At the r2SCAN+rVV10 level, cubic PbSe(111) deposited on hexagonal ZnS(0001)A [4H polytype], coincidence cell 2 shows a work of separation (WoS) of 0.305 J/m^2, a shortest nearest-neighbor distance across the interface of 2.40 Å and an interface dipole (ID) of -0.388 eV. According to r2SCAN+rVV10, tetragonal Mg2NF(001) deposited on cubic InP(100) has a work of separation (WoS) of 1.21 J/m^2, a shortest nearest-neighbor distance across the interface of 2.23 Å and an interface dipole (ID) of -1.17 eV. At the r2SCAN+rVV10 level, orthorhombic GeS(100) deposited on trigonal Ag2BaS2(0001) shows a work of separation (WoS) of 0.604 J/m^2, a shortest nearest-neighbor distance across the interface of 2.66 Å and an interface dipole (ID) of -0.378 eV. According to r2SCAN+rVV10, Amm2 BaTiO3(010) on Fm-3m CaF2(110) has a work of separation (WoS) of 1.14 J/m^2, a shortest nearest-neighbor distance across the interface of 2.24 Å and an interface dipole (ID) of 1.43 eV. At the r2SCAN+rVV10 level, Im-3m V(100) on P4/nmm BaZrN2(001) (remark: this method failed a lab check: work of separation) shows a work of separation (WoS) of 1.75 J/m^2. At the r2SCAN+rVV10 level, cubic Li(111) deposited on hexagonal SrAg5(0001) shows a work of separation (WoS) of 1.64 J/m^2, a shortest nearest-neighbor distance across the interface of 2.56 Å and a contact potential difference (CPD) of -1.26 eV. According to r2SCAN+rVV10, Im-3m Na(100) on I41/a BaWO4(001) (remark: this method failed a lab check: work of separation) has a work of separation (WoS) of 0.332 J/m^2. At the r2SCAN+rVV10 level, P-4m2 InGaP2(100) [zincblende (110)] on Pm-3m BaSnO3(110) shows a work of separation (WoS) of 1.44 J/m^2, a shortest nearest-neighbor distance across the interface of 1.94 Å and an interface dipole (ID) of 1.16 eV. At the r2SCAN+rVV10 level, cubic AlP(110) deposited on monoclinic AlNbO4(20-1), coincidence cell 2 shows a work of separation (WoS) of 0.587 J/m^2, a shortest nearest-neighbor distance across the interface of 1.84 Å and an interface dipole (ID) of 1.09 eV. At the r2SCAN+rVV10 level, cubic Na(100) deposited on tetragonal CoGa3(001) shows a work of separation (WoS) of 1.49 J/m^2, a shortest nearest-neighbor distance across the interface of 2.85 Å and a contact potential difference (CPD) of -1.96 eV. According to r2SCAN+rVV10, C2/c Lu2SiO5(11-1) on R-3m CaGa2As2(10-14) has a work of separation (WoS) of 1.28 J/m^2, a shortest nearest-neighbor distance across the interface of 1.99 Å and an interface dipole (ID) of -1.33 eV. According to r2SCAN+rVV10, cubic CaF2(110) deposited on SiC(110) [F-43m] has a work of separation (WoS) of 1.17 J/m^2, a shortest nearest-neighbor distance across the interface of 1.70 Å and an interface dipole (ID) of -3.17 eV. According to r2SCAN+rVV10, cubic Ag(110) deposited on rhombohedral KDyS2(10-14) (remark: this method failed a lab check: work of separation) has a work of separation (WoS) of 0.934 J/m^2. At the r2SCAN+rVV10 level, cubic NbN(100) deposited on hexagonal CoSn(10-10) shows a work of separation (WoS) of 2.06 J/m^2, a shortest nearest-neighbor distance across the interface of 1.88 Å and a contact potential difference (CPD) of -1.26 eV. According to r2SCAN+rVV10, P6/mmm LaCu2(10-11) on R-3m SmSI(0001) (remark: this method failed a lab check: work of separation) has a work of separation (WoS) of 0.447 J/m^2. According to r2SCAN+rVV10, Pnma CaTiO3(010) on I4/mcm Ba3SiO5(110), fit 2 has a work of separation (WoS) of 2.33 J/m^2, a shortest nearest-neighbor distance across the interface of 1.80 Å and an interface dipole (ID) of 2.28 eV. According to r2SCAN+rVV10, P-3m1 Sc2C(0001) on P-3m1 Tm2O2S(0001) (remark: this method failed a lab check: work of separation) has a work of separation (WoS) of 0.988 J/m^2. According to r2SCAN+rVV10, cubic Cu3Au(110) deposited on cubic Nb3Pt(100), coincidence cell 3 has a work of separation (WoS) of 3.93 J/m^2, a shortest nearest-neighbor distance across the interface of 2.54 Å and a contact potential difference (CPD) of 0.855 eV. At the r2SCAN+rVV10 level, trigonal SrGeTeO6(11-22) deposited on cubic Mg2Si(111) shows a work of separation (WoS) of 1.91 J/m^2, a shortest nearest-neighbor distance across the interface of 1.79 Å and an interface dipole (ID) of 1.53 eV. At the r2SCAN+rVV10 level, cubic SrTiO3(110) deposited on SiC(110) [F-43m] shows a work of separation (WoS) of 3.02 J/m^2, a shortest nearest-neighbor distance across the interface of 1.67 Å and an interface dipole (ID) of -1.38 eV. According to r2SCAN+rVV10, monoclinic Zn3Mo2O9(001) deposited on hexagonal CdSe(11-20) has a work of separation (WoS) of 0.700 J/m^2, a shortest nearest-neighbor distance across the interface of 2.27 Å and an interface dipole (ID) of 1.38 eV. At the r2SCAN+rVV10 level, cubic LaCd(110) deposited on orthorhombic ScAlN2(110) [wurtzite (10-10)] (remark: this method failed a lab check: work of separation) shows a work of separation (WoS) of 1.79 J/m^2. According to r2SCAN+rVV10, rhombohedral RbLuS2(0001) deposited on tetragonal CuInS2(101) has a work of separation (WoS) of 0.414 J/m^2, a shortest nearest-neighbor distance across the interface of 3.32 Å and an interface dipole (ID) of -3.87 eV. At the r2SCAN+rVV10 level, tetragonal ZnSnP2(100) deposited on TiO2(112) [I4_1/amd] shows a work of separation (WoS) of 0.672 J/m^2, a shortest nearest-neighbor distance across the interface of 2.02 Å and an interface dipole (ID) of -0.399 eV.